{"compound": "Nb₄CN₃", "space_group": "#8", "method": "DFT (LDA)", "formation energy per atom [eV per atom]": -1.27}
{"compound": "NiCu", "space_group": "P4/nmm", "method": "DFT-PBE", "remark": "doubtful: it includes the strain energy of another functional's geometry", "formation energy per atom [eV per atom]": 0.04}
{"compound": "TaWNb", "space_group": "#38", "method": "DFT (LDA)", "remark": "doubtful: it includes the strain energy of another functional's geometry", "formation energy per atom [eV per atom]": -0.03}
{"compound": "SiGe", "space_group": "Cm", "method": "DFT-PBEsol", "formation energy per atom [eV per atom]": 0.02}
{"compound": "Pb₅Ge₇", "space_group": "#143", "method": "PET-OMAD-S (machine-learned potential)", "formation energy per atom [eV per atom]": 0.24}
{"compound": "ordered ZnS₀.₅Se₀.₅", "space_group": "#115", "method": "PET-OMat-S+D3(BJ) (machine-learned potential)", "formation energy per atom [eV per atom]": -0.76}
{"compound": "ordered ZnSn₀.₅Ge₀.₅O₃", "space_group": "#146", "method": "DFT (LDA)", "remark": "doubtful: it includes the strain energy of another functional's geometry", "formation energy per atom [eV per atom]": -1.89}
{"compound": "SnHfSi₂O₈", "space_group": "#156", "method": "DFT-PBEsol", "formation energy per atom [eV per atom]": -2.40}
{"compound": "Al2AsSb", "space_group": "P3m1", "method": "DFT (LDA)", "formation energy per atom [eV per atom]": -0.28}
{"compound": "Pd₃Sn", "space_group": "#59", "method": "MACE-MPA-0 (machine-learned potential)", "formation energy per atom [eV per atom]": -0.49}
{"compound": "In₂Ga₂Al₃Sb₇", "space_group": "#119", "method": "PET-OMAD-S (machine-learned potential)", "formation energy per atom [eV per atom]": -0.10}
{"compound": "ordered Cd₀.₇₅Zn₀.₂₅Te", "space_group": "#156", "method": "DFT-PBEsol", "formation energy per atom [eV per atom]": -0.37}
{"compound": "CuAuClI", "space_group": "#25", "method": "vdW-DF-cx", "formation energy per atom [eV per atom]": -0.11}
{"compound": "RbZn2AsSe", "space_group": "I-4m2", "method": "MACE-MPA-0 (machine-learned potential)", "formation energy per atom [eV per atom]": -0.46}
{"compound": "In₂GaAl₄P₇", "space_group": "#44", "method": "DFT (LDA)", "remark": "doubtful: it includes the strain energy of another functional's geometry", "formation energy per atom [eV per atom]": -0.46}
{"compound": "Li₄Pd₃AuPb₄", "space_group": "#21", "method": "SevenNet-0 (machine-learned potential)", "formation energy per atom [eV per atom]": -0.31}
{"compound": "Al₂B₂N₃As", "space_group": "#187", "method": "rVV10", "formation energy per atom [eV per atom]": 1.25}
{"compound": "D019 trititanium aluminide", "measured": "formation enthalpy = -23.5 kcal/mol (298 K)", "method": "DFT (LDA)", "formation energy per atom [eV per atom]": -0.30}
{"compound": "Ta₅TiC₃N₃", "space_group": "#44", "method": "DFT-PBE", "remark": "doubtful: it includes the strain energy of another functional's geometry", "formation energy per atom [eV per atom]": -0.81}
{"compound": "Nb₅P₆", "space_group": "#193", "method": "rSCAN", "remark": "doubtful: it includes the strain energy of another functional's geometry", "formation energy per atom [eV per atom]": -0.78}
{"compound": "hafnium germanate (HfGeO₄)", "space_group": "#47", "method": "DFT-PBEsol", "remark": "doubtful: it includes the strain energy of another functional's geometry", "formation energy per atom [eV per atom]": -2.52}
{"compound": "beta-InGaO₃", "method": "DFT-PBE", "formation energy per atom [eV per atom]": -1.57}
{"compound": "CsMn₄O₈", "space_group": "#87", "method": "PBE+U", "formation energy per atom [eV per atom]": -1.89}
{"compound": "RuPd2NiSi4", "space_group": "Pm", "method": "DFT-PBEsol", "formation energy per atom [eV per atom]": -0.63}